In6GaP7 (space group R3m)
functional: SevenNet-0 (machine-learned potential)
shear modulus (Hill average): 29.18 GPa
Young's modulus (Hill average): 74.88 GPa
elastic constant C11: 97.43 GPa
elastic constant C12: 38.35 GPa
elastic constant C13: 35.85 GPa
elastic constant C33: 102.6 GPa